Computed values

Calculations on the neutral boron interstitial in Sc$_5$RuNi$_2$ (I4/mcm, no. 140) (32 atoms per supercell, pure elements as reference) with HSE06 (remark: doubtful: it includes the strain energy of another functional's geometry) yield a formation energy of 0.01 eV. Calculations on a neutral germanium-on-nickel antisite (site 1 of 3) in Y$_2$Ni$_4$Ge$_3$Si (P$\bar{4}$m2, no. 115) (30 atoms per supercell, pure elements as reference) with HSE06 (remark: doubtful: it includes the strain energy of another functional's geometry) yield a formation energy of 0.61 eV.